Hf1 S4 W1 in No. 65, at 1 gigapascals by DFT-PBE → lattice parameter a 8.555 Å, lattice parameter b 8.445 Å, c lattice constant 3.408 Å, D_calc 6.617 g/cm3, mean nearest-neighbour distance 2.420 Å, ⟨dNN⟩ (W site, 6-fold coordination) 2.408 Å
ordered GaTe0.25Se0.75 in No. 156, under uniaxial strain of -1.2% in the [11-20] direction by PBE+D3(BJ) → lattice parameter a 3.854 Å, c lattice constant 16.16 Å, D_calc 5.181 g/cm3, mean nearest-neighbour distance 2.488 Å, minimum first-shell distance around Ga 2.443 Å, maximum distance from Ga to its first-shell neighbors 2.620 Å
O5 Sn1 W1 in No. 6, at 4 gigapascals by DFT-PBE → lattice parameter a 3.774 Å, lattice parameter b 3.771 Å, c lattice constant 6.641 Å, D_calc 6.750 g/cm3, mean nearest-neighbour distance 1.906 Å, minimum first-shell distance around O 1.807 Å
Cr1 Ho1 P2 in No. 129 by DFT-PBE → lattice parameter a 3.682 Å, c lattice constant 9.849 Å